{"compound": "baddeleyite-type hafnium oxide", "system": "tantalum–scandium defect pair (Ta_Hf–Sc_Hf), charge +1, spin 1/2, about C1 symmetry, nucleus: Hf with 7 O at 2.04 to 2.21 Å, 2.14 Å from the atom with the most spin", "method": "r2SCAN on HSE06 geometries", "net spin on the atom (in its Voronoi cell) [electrons]": -0.014}
{"compound": "α-alumina", "system": "fluorine–carbon defect pair (F_O–C_O), charge -3, C1 symmetry, local vibrational mode: the 2nd highest of 2", "method": "r²SCAN", "remark": "may lie within the host's longitudinal optical band", "share of the mode's kinetic energy (on the defect's C)": 0.54, "share of the mode's kinetic energy (on an Al 1.91 Å from the defect's C)": 0.04, "share of the mode's kinetic energy (on an Al 1.78 Å from the defect's F)": 0.02, "angle of the motion from the c axis (for the defect's C) [degrees]": 81}
{"compound": "ruthenium(0001) carrying a quarter monolayer of oxygen in hcp hollows, (2×2)", "system": "band of the symmetric C-H stretch of CH3 bonded to Pt (2 modes per cell) at the reacting site after the step Pt(MeCp)Me3 → Pt(MeCp)Me2* + Me*, cell covering 1.0 square nanometres", "method": "r2SCAN+rVV10", "remark": "the product may have lower forms", "mean length of the stretching bonds [Å]": 1.093, "Cartesian force constant between the bond's two atoms (along the bond) [eV/Å²]": 30.2}
{"compound": "reaction Ni(dmap)* → Ni(CH3N(CH3)CH2C(CH3)O)* + H* on Al-terminated NiAl(100)", "system": "dmap: 1-dimethylamino-2-propoxide", "method": "harmonic transition-state theory on rev-vdW-DF2", "remark": "this method missed its lab check on barriers; the barrier may be too low, as DFT didn't follow the whole path", "log10 of the forward rate constant in s⁻¹ (200 °C)": 0.7, "log10 of the forward rate constant in s⁻¹ (300 °C)": 3.0, "log10 of the forward rate constant in s⁻¹ (400 °C)": 4.7, "log10 of the backward rate constant in s⁻¹ (300 °C, per site at unit coverages)": 3.6}
{"compound": "C on O's site with added H near the interface of amorphous Al2O3 on bixbyite In2O3(001)", "system": "6.2 Å into the bixbyite In2O3 from interface 1", "method": "HISS", "remark": "one site in one model; includes a wider rearrangement of the stack; not checked against measurements", "binding energy (positive if bound) relative to a free H atom (charge +3 before and after) [eV]": 3.39, "binding energy (positive if bound) relative to a free H atom (charge +2 before and after) [eV]": 2.70, "binding energy (positive if bound) relative to a free H atom (Fermi level at the CBM of bixbyite In2O3) [eV]": 4.51}
{"compound": "low quartz (silica)", "system": "germanium–gallium defect pair (Ge_Si–Ga_Si), charge +1, spin 1, about C1 symmetry, nucleus: Ga with 4 O at 1.73 to 1.95 Å, part of the defect, 1.95 Å from the atom with the most spin", "method": "HSE06", "remark": "the isotropic part lacks core polarization", "isotropic ⁶⁹Ga hyperfine coupling a [MHz]": -71.3, "axial ⁶⁹Ga hyperfine coupling b (A∥ = a + 2b) [MHz]": 1.19}
{"compound": "an extra O atom in amorphous W50Si20N30", "system": "mean over cells, no tunneling", "method": "r2SCAN + harmonic transition-state theory", "remark": "not checked against measurements; an unconverged hop may be higher; for H in metallic glasses such barriers are mostly above the measured ones; a learned potential made the glass; may be off by several orders of magnitude", "log10 of the diffusivity in m²/s (25 °C)": -50.3, "log10 of the diffusivity in m²/s (100 °C)": -41.5, "log10 of the diffusivity in m²/s (400 °C)": -25.9}
{"compound": "an O vacancy with added S near the interface of amorphous HfO2 on amorphous SiO2", "system": "1.2 Å into the amorphous HfO2 from interface 1", "method": "HSE06", "remark": "one site in one model; shallow levels aren't counted; the passivant doesn't stay bonded at the defect; the defect moves or rebonds away from this site; includes a wider rearrangement of the stack; a more oxidized form may be more stable", "stable charge with the Fermi level at the VBM of amorphous HfO2 [e]": 6, "stable charge with the Fermi level at the CBM of amorphous HfO2 [e]": 0.00}
{"compound": "gaseous RhH(hfac)(OH)(CO)2", "system": "hfac: hexafluoroacetylacetonate", "method": "ωB97X-D3(BJ)", "dipole moment [D]": 4.12}
{"compound": "bare wurtzite ZnO(10-10) surface", "system": "Si atom (in SiH3; bonded to 3 H, and to O of the surface) of reacted SiH4 (split into SiH3 (on O) and H (on Zn)), coverage 0.75 × 10¹⁴ cm⁻²", "method": "HSE06 ΔSCF on r2SCAN+rVV10 geometries", "remark": "its lab check passed, but had no case like this; other products may be lower", "core-level Si 2p3/2 binding energy (from the vacuum level of the adsorbate-free surface, calibrated to one measured line) [eV]": 106.79}
{"compound": "amorphous Ga-Zn oxide (Ga:Zn = 1:5)", "system": "Zn atom (bonded to 3 O; to 4 O without the defect; 2.26 Å from the defect) at interstitial H (charge -1; as a hydroxyl; nearest metals Zn at 2.3 Å, Zn at 2.4 Å, Zn at 2.6 Å, Ga at 2.6 Å and Zn at 2.6 Å)", "method": "r²SCAN", "remark": "not checked against measurements; a learned potential made the glass; metals trap two of the electrons, and in HSE06 such forms are almost never as stable as charge +1; includes a lasting rearrangement of the glass; without the cell's charged background, about 0.2 eV higher per unit of positive charge; with the core hole its sign may differ", "initial-state Zn 1s binding-energy shift (relative to its element's mean in the defect-free film) [eV]": 0.89, "initial-state Zn 1s binding-energy shift (relative to the same atom without the defect) [eV]": 0.09}
{"compound": "4H-silicon carbide", "system": "tantalum-on-silicon substitution (Ta_Si), 4H polytype, charge -1, spin 1, on the quasi-cubic site of Si, about C3v symmetry, nucleus: C with 3 Si at 1.83 to 1.84 Å and 1 Ta at 2.07 Å, 2.07 Å from the atom with the most spin, mean of 3 alike", "method": "HSE06", "remark": "rough, as it's sensitive to the k-mesh", "isotropic ¹³C hyperfine coupling a [MHz]": -6.22, "axial ¹³C hyperfine coupling b (A∥ = a + 2b) [MHz]": 1.26}
{"compound": "B_Si + H near the HfO2/Si(001) interface", "system": "0.0 Å into amorphous HfO2 from interface 1, the upper Si(001) face against HfO2", "method": "HISS", "remark": "one site in one model; includes a wider rearrangement of the stack; the passivant doesn't stay bonded at the defect; not checked against measurements", "binding energy (positive if bound) relative to a free H atom (Fermi level at the VBM of Si) [eV]": 3.70, "binding energy (positive if bound) relative to a free H atom (Fermi level at mid-gap of Si) [eV]": 3.00}
{"compound": "β-Si3N4(0001) with 6.0 NH2 and 6.0 NH per nm²", "system": "reaction N-H* + Al2Me6 → N-Al2Me5* + CH4 (first ligand exchange), 1.50 nm² cell", "method": "HSE06-D3(BJ)//r2SCAN+rVV10", "remark": "not checked against measurements", "reaction energy (from the separated reactants to the separated products) [eV]": -0.81, "reaction energy (from the separated reactants to the separated products, at the best site found) [eV]": -2.23, "reaction energy (from the separated reactants to the adsorbed products, before desorption) [eV]": -1.02, "desorption energy of the gaseous product [eV]": 0.21}
{"compound": "O_i defect in amorphous In-Ga oxide, cation ratio In:Ga = 1:5", "system": "site where the defect resides as a peroxide in charge state 0, first O coordinated by Ga (1.87, 2.12 Å), second O by Ga (1.89 Å)", "method": "HISS", "remark": "a learned potential made the glass; not checked against measurements, and a related check on crystals missed; a single hole may be bound too weakly; one site in one model; includes a lasting rearrangement of the glass", "transition level below conduction band (0/-1) [eV]": 1.65, "transition level below conduction band (-1/-2) [eV]": 2.36, "transition level above valence band (0/-1) [eV]": 2.62, "transition level above valence band (-1/-2) [eV]": 1.91}
{"compound": "elementary step SiH2Cl2* → SiHCl2* + H* on the Si termination of tetragonal WSi2(112) at 14.5 nm⁻² F precoverage", "system": "1.24 nm² of surface per periodic cell", "method": "harmonic transition-state theory on RPBE//rev-vdW-DF2", "remark": "the layer has a lower arrangement that the search missed; the surface itself rearranges; counts from the reactant's rearranged layer; may include a further rebuilding of the surface", "log10 of the reaction probability per collision from the gas (300 °C, if the layer doesn't block it)": -23.5}
{"compound": "amorphous gallium zinc oxide with an atomic Ga:Zn ratio of 5:1", "system": "O atom (of a hydroxyl; neighbours Ga at 1.91 Å (which has 4 O), Ga at 1.94 Å (5 O); H at 0.970 Å; 0.97 Å from the defect) at interstitial H (charge +1; as a hydroxyl; nearest metals Ga at 2.4 Å, Ga at 2.5 Å, Ga at 2.9 Å, Ga at 3.0 Å and Ga at 3.0 Å), broadened by 1 eV, energy scale aligned to the experimental peak of ZnO", "method": "r2SCAN with a full core hole", "remark": "such values missed their lab check; a learned potential made the glass", "onset of the O K-edge absorption (where the cross-section reaches 0.25 Mb) [eV]": 534.25, "centroid of the O K-edge absorption (over 528 to 548 eV) [eV]": 539.88, "peak energy of the O K-edge absorption (1st of 2 peaks) [eV]": 536.4, "peak energy of the O K-edge absorption (2nd of 2 peaks) [eV]": 543.9}
{"compound": "an intermediate of the gas-phase ligand exchange Ti(CH3)2Cp2 + AlH3 → TiH(CH3)2Cp + AlH2Cp", "system": "singlet, with both the old and the new bonds", "method": "r2SCAN-D4//ωB97X-D3(BJ)", "remark": "not checked against measurements", "enthalpy at 298 K relative to the separated reactants [kJ/mol]": -17.9}
{"compound": "am-Ga2O3", "system": "Ga atom (bonded to 3 O and 1 H; to 4 O without the defect; 1.70 Å from the defect) at an O vacancy holding one H (charge +1; as H on metal; the missing O was bonded to 3 Ga; nearest metals Ga at 1.7 Å, Ga at 1.9 Å, Ga at 2.8 Å, Ga at 2.9 Å and Ga at 3.2 Å)", "method": "LAK on r2SCAN geometries", "remark": "such values missed their lab check; a learned potential made the glass", "quadrupole coupling C_Q of ⁷¹Ga [MHz]": 28.5}
{"compound": "Y atom dissolved interstitially in amorphous W2C", "system": "geometry-optimized from the largest cavities, site average", "method": "r²SCAN", "remark": "a learned potential made the glass", "Bader charge of Y (at the easiest hop's saddle) [e]": 1.57, "Bader volume of Y (at the easiest hop's saddle) [Å³]": 12.9, "magnetic moment of Y (at the easiest hop's saddle) [μB]": 0, "distance from Y to its nearest atom (at the easiest hop's saddle) [Å]": 2.27}
{"compound": "Cl on O's site in amorphous Ga-Zn oxide (Ga:Zn = 1:1)", "system": "charge -1, as a chloride ion, with two electrons trapped near it, with Cl bonded to Ga at 2.41 Å, Zn at 2.48 Å, Zn at 2.51 Å", "method": "r²SCAN", "remark": "a learned potential made the glass", "highest harmonic wavenumber of the defect's atoms, with the host held [cm-1]": 253, "Bader charge of that Cl [e]": -0.69}
{"compound": "bixbyite In2O3", "space_group": "Ia-3", "system": "Mo on In's site, charge +1, spin 1, on the In site with 6 O at a mean 2.19 Å, about C2 symmetry, nucleus: O with 1 Mo at 2.01 Å and 3 In at 2.24 to 2.30 Å, 2.01 Å from the atom with the most spin, mean of 2 alike", "method": "PBEsol on HSE06 geometries", "remark": "the sign means little, as η is near 1", "quadrupole coupling eQVzz/h of ¹⁷O [MHz]": 2.56}
{"compound": "CHF3 adsorbate on a clean GaN(10-10) substrate", "system": "intact molecule, surface coverage 1.01 nm^-2", "method": "HSE06-D3//r2SCAN+rVV10", "remark": "not checked against measurements", "adsorption energy (negative if bound) [eV]": -0.48}
{"compound": "HCOOH(a) → COOH(a) + H(a) on the Mo(321) surface with a preadsorbed chlorine density of 7.2 atoms/nm²", "system": "1.11 nm² of surface per periodic cell", "method": "RPBE//rev-vdW-DF2", "remark": "not checked against measurements; the layer rearranges into a higher form than its reference, and a lower one may exist", "reaction energy (each species adsorbed separately) [eV]": -0.68}
{"compound": "HCHO* → HCO* + H* on Rh(111) precovered with 3.0 PF3/nm²", "system": "1.01 nm² of surface per periodic cell", "method": "RPBE//rev-vdW-DF2", "remark": "any barrier to entering the layer is left out", "energy of the transition state relative to the gas-phase reactant [eV]": -0.09}
{"compound": "amorphous indium zinc oxide with an atomic In:Zn ratio of 1:2", "system": "Zn atom (bonded to 6 O; to 4 O without the defect; 3.80 Å from the defect) at interstitial H (charge -1; as a hydroxyl; nearest metals Zn at 2.3 Å, In at 2.4 Å, Zn at 2.5 Å, Zn at 2.6 Å and In at 3.1 Å)", "method": "r²SCAN", "remark": "not checked against measurements; a learned potential made the glass; it may ionize in a larger cell; metals trap two of the electrons, and in HSE06 such forms are almost never as stable as charge +1; includes a lasting rearrangement of the glass; without the cell's charged background, about 0.2 eV higher per unit of positive charge; with the core hole its sign may differ", "initial-state Zn 1s binding-energy shift (relative to its element's mean in the defect-free film) [eV]": -0.43, "initial-state Zn 1s binding-energy shift (relative to the same atom without the defect) [eV]": -0.53}
{"compound": "amorphous In-Ga-Zn oxide (In:Ga:Zn = 1:4:1)", "system": "O atom (bonded to 1 In and 3 Ga; to 1 In and 2 Ga without the defect; 2.90 Å from the defect) at an O vacancy holding one H (charge -1; as H on metal; the missing O was bonded to 2 Ga; nearest metals Ga at 1.9 Å, Ga at 2.3 Å, Zn at 2.6 Å, Ga at 2.9 Å and Zn at 3.0 Å)", "method": "HSE06 on r2SCAN geometries", "remark": "such values missed their lab check; a learned potential made the glass; metals trap two of the electrons, and in HSE06 such forms are almost never as stable as charge +1", "quadrupole coupling C_Q of ¹⁷O [MHz]": -2.30}
{"compound": "amorphous gallium zinc oxide with an atomic Ga:Zn ratio of 1:2", "system": "O atom (bonded to 1 Ga and 2 Zn; 2.69 Å from the defect) at an O vacancy (charge 0; the missing O was bonded to 1 Ga and 3 Zn; nearest metals Zn at 1.4 Å, Ga at 1.7 Å, Zn at 1.9 Å, Zn at 2.4 Å and Zn at 3.4 Å)", "method": "LAK on r2SCAN geometries", "remark": "such values missed their lab check; a learned potential made the glass", "quadrupole coupling C_Q of ¹⁷O [MHz]": 3.78}
{"compound": "2H-aluminum nitride", "system": "hydrogen–germanium defect pair (H_i–Ge_Al), charge -1, spin 1/2, about Cs symmetry, nucleus: Al with 4 N at 1.87 to 1.90 Å, 6.23 Å from the atom with the most spin, mean of 2 alike", "method": "HSE06", "remark": "this charge is never the stable one", "quadrupole coupling eQVzz/h of ²⁷Al [MHz]": 2.28, "field-gradient asymmetry η": 0.30, "net spin on the atom (in its Voronoi cell) [electrons]": 0.002, "net s spin on the atom (in its PAW sphere) [electrons]": 0.001}
{"compound": "m-zirconia", "system": "nitrogen interstitial (N_i), spin magnetic moments of 1 and 0 μB in charge states 0 and -1, respectively, metastable in charge state 0", "method": "HISS", "remark": "one charge is never the lowest (negative U); such barriers missed their lab check, and real ones can be far lower", "classical capture barrier from the configuration-coordinate curves (electron capture at charge 0) [eV]": 0.40, "Marcus capture barrier (electron capture at charge 0) [eV]": 0.30}
{"compound": "TaSi2", "space_group": "P6222", "system": "interstitial N, most stable site, N next to 2 Si and 1 Ta, N taken from N2 gas", "method": "r2SCAN+rVV10 on rescaled r2SCAN geometries", "remark": "not checked against measurements", "solution energy (without zero-point energy) [eV]": 1.68, "solution energy (with zero-point energy from r2SCAN) [eV]": 1.72}
{"compound": "otherwise Cl-covered Ge(001)-2×1", "system": "reaction Br* + H* → HBr(g) (recombinative desorption) at the two atoms of one dimer (Ge-Br and Ge-H), 2.56 nm² cell", "method": "RPBE//r2SCAN+rVV10", "remark": "r2SCAN+rVV10 missed its lab check on barriers", "activation barrier [eV]": 1.29, "reverse barrier (from the adsorbed products) [eV]": 0.09, "overall barrier (largest rise from any state to a later one, desorption included) [eV]": 1.32}